First-principles data

Mo2Au [I4/mmm], at 20 GPa by PBEsol+DMFT -> largest lasting moment of a d shell in the paramagnet 0.105 μB, largest instantaneous moment of a d shell 1.756 μB, mass enhancement of the quasiparticles 1.111
Co1 Cu2 I4 [Fmm2], under biaxial strain of +0.75% in the (001) plane by r2SCAN -> net magnetic moment 0.00 μB per atom
As1 Au1 F6 [Fm-3m] by r2SCAN (remark: doubtful) -> volume 18.6 Å³ per atom
Pb2Zr3O8 [C2/m], on the lattice of Ca2Zr3O8 by r2SCAN (remark: doubtful) -> mean electron effective mass 1.26 electron masses
I1 Mg1 Sb1 Se2 [C2/m] by HSE06 -> calculated smallest direct gap 1.943 eV
Al3 Co1 Ti2 [Cmmm] by PBEsol -> net magnetic moment 0.16 μB per atom
L12 Fe<sub>3</sub>Pt by PBEsol -> bulk modulus 183 GPa
Al3 Mg4 Rh8 Si1 [Pm-3m] by r2SCAN -> formation energy -0.89 eV per atom
Ag6 Cu2 In1 [Immm] by SOGGA11 -> volume 17.7 Å³ per atom
As4 Ga3 In4 Sb3 [R3m] by PBEsol -> volume 28.4 Å³ per atom
In2 Mg1 Se4 [P-42m] by PBEsol -> bulk modulus 33 GPa
Al2 C2 Nb1 Zr3 [P-3m1], P-3m1 site ordering, fraction of unlike pairs = 17% by MACE-MPA-0 (machine-learned potential) -> volume 16.6 Å³ per atom
Li7 Rh1 [Fm-3m], [001]–[110] shear strain: +2.25% by HSE12s -> density of states within about 0.2 eV of the Fermi level 0.344 states/eV per atom
In3 S1 Se2 [P3m1] by r²SCAN+rVV10 -> calculated smallest direct gap 0.996 eV
La5Ag4Cd [P4/mmm], +2% biaxial strain in the (001) plane, other dimensions held by PBEsol (remark: doubtful) -> energy relative to the unstrained cell 6.900 meV/atom
GeW4Se10 [P-3m1] by GFN1-xTB (tight binding) -> volume 18.8 Å³ per atom
L12 CoNi3 [Pm-3m] by PET-OMat-S (machine-learned potential) (remark: doubtful: the cell is unstable against strain in DFT) -> bulk modulus 190 GPa
C2 N2 V3 W1 [P-6m2] by rMGGAC (remark: doubtful: the run may have ended in a false, metastable or unconverged electronic or spin state) -> net magnetic moment 0.13 μB per atom
1T-HfTe2 [P-3m1] by optB88-vdW -> bulk modulus 28 GPa
Ag2 Co5 Ir1 [Amm2], under uniaxial strain of +1% in the [001] direction, other dimensions fixed by PBEsol -> net magnetic moment 1.23 μB per atom
Sc2 Si1 Te5 Y3 [C2/m] by r²SCAN+D3(BJ) -> volume 29.1 Å³ per atom
Hg4Mg2SeTe5 [Cm] by r2SCAN -> formation energy -0.50 eV per atom
Al1 Lu4 Mg3 [P4/mmm] by r2SCAN -> volume 24.5 Å³ per atom
ordered LiTaSe<sub>1.5</sub>S<sub>0.5</sub> [P3m1] by PBEsol -> mean electron effective mass 0.44 electron masses